First-principles data

HSE06 ΔSCF on r2SCAN+rVV10 geometries predicts that a Si atom (in H3OSi; bonded to 2 H and O, and to 2 O of the surface) of the adsorbed product of the step O-SiH2(NEt2)* + H2O → O-SiH2(OH)* + HNEt2 (earlier: SiH2(NEt2)2 binds at O-H and loses NEt2 as HNEt2) on hydroxylated (-111) face of monoclinic-phase HfO$_{2}$ bearing 2.3 terminal and 2.3 bridging OH groups per square nanometer (surface coverage 0.76 nm⁻²) (remark: not checked against measurements; the product may have lower forms) has a ΔE$_{B}$(Si 2p3/2) referenced to Si bonded to 2 H and 2 N in gas-phase SiH2(NEt2)2 of 0.56 eV.